Simulation summary

[PBEsol] Ti2VPd12 (space group I4/m, no. 87): E_f = -0.40 eV/atom
[r2SCAN] Rb2CuBrCl2I (space group Amm2, no. 38) (remark: not the ground state): E_f = -1.46 eV/atom
[revTPSS] NbWCr2 (space group Fm-3m, no. 225): E_f = 0.02 eV/atom
[PBEsol] Mg5Zr3 (space group I4/mmm, no. 139): E_f = 0.09 eV/atom
[r2SCAN] Rb2Sc2As2S (space group I4/mmm, no. 139): E_f = -1.25 eV/atom
[PBEsol] WCo2 (space group Fd-3m, no. 227): E_f = -0.03 eV/atom
[MACE-MPA-0 (machine-learned potential)] rock-salt SrO (space group Fm-3m): E_f = -2.86 eV/atom [observed: formation enthalpy -590.6 kJ/mol (298.15 K)]
[HSE06] Al5N2P2Sb (space group I-4m2) (remark: doubtful: it includes the strain energy of another functional's geometry): E_f = -0.57 eV/atom
[MACE-MPA-0 (machine-learned potential)] Mo3RuCN (space group Imm2): E_f = -0.08 eV/atom
[LDA] CaLa2SnO6 (space group R-3, no. 148): E_f = -3.24 eV/atom
[MS-PBEl] ordered Mg0.5Hg0.5PbP2 (space group I-4, no. 82): E_f = 0.04 eV/atom
[r2SCAN] CrFe2Ni5 (space group I4/mmm, no. 139) (remark: doubtful: it relaxed to a cell whose proportions differ from the given one's by over 8%): E_f = 0.03 eV/atom
[HSE06] Na2Cu2CrTe4 (space group C2/m, no. 12) (remark: doubtful: it includes the strain energy of another functional's geometry): E_f = -0.56 eV/atom
[PBEsol] PbZn3Se4 (space group R3m, no. 160): E_f = -0.53 eV/atom
[optB88-vdW] Nb2VAu2 (space group I4/mmm, no. 139) (remark: doubtful: it includes the strain energy of another functional's geometry): E_f = -0.14 eV/atom
[OFR2] Ta6V6PdPt3 (space group R3) (remark: doubtful: it includes the strain energy of another functional's geometry): E_f = -0.35 eV/atom